Crystal & Case & Method & Energy cost of deforming the surface to its adsorbed geometry [eV] & Adsorbate contribution to the deformation energy [eV] & Adsorbate-surface interaction energy relative to the deformed fragments [eV] & Adsorption energy contribution from nonlocal vdW correlation [eV] & Zero-point vibrational energy difference upon adsorption [eV] & Highest harmonic ν̃ of the adsorbate [cm^-1] \\
\hline
CF4 adsorbed on Si(100)-(2×1), with one F on each dimer atom & coverage 0.85 per nm², intact & r²SCAN+rVV10 & 0.01 & 0.01 & -0.29 & -0.18 & 0.02 & 1252 \\